Computed values

Task: estimate the LDA (VWN) result for CaBaP in P4/nmm, no. 129.
Answer: N(E) within ~0.2 eV of EF 1.130 states/eV per atom